Sc3OsC4 [Immm]; HSE06 (remark: not checked against measurements; the lattice has imaginary phonons at 295 K in one or more functionals); ρλ along the a axis at constant λ 28.9 ×10⁻¹⁶ Ω m²; ρ₀λ product along b (constant mean free path approximation) 8.97 ×10⁻¹⁶ Ω m²; resistivity–mean free path product for transport along c, constant-λ approximation 108 ×10⁻¹⁶ Ω m²; ρλ averaged over directions at constant λ 19.3 ×10⁻¹⁶ Ω m²